Computed values

orthorhombic Cs₂C₂O₄ (cesium oxalate) (No. 55)
functional: HSE06
calculated smallest valence-to-conduction band separation at the same k-point: 4.96 eV
bandgap calculated with spin–orbit coupling (SOC): 4.89 eV

Hf2Ti6N8Te (P-4m2)
functional: r2SCAN
density: 7.52 g/cm^3
signed distance to the hull of all other phases (positive above): 78 meV per atom
cohesion energy: 6.57 eV per atom
total DOS at the Fermi energy: 0.37 per eV per atom